Calculated properties

formula & case & functional & Sb-N distance [Å] \\
\hline
gaseous Sb(NMe2)⁻ & doublet, anion of: (dimethylamido)antimony & ωB97X-D3(BJ) & 2.074 \\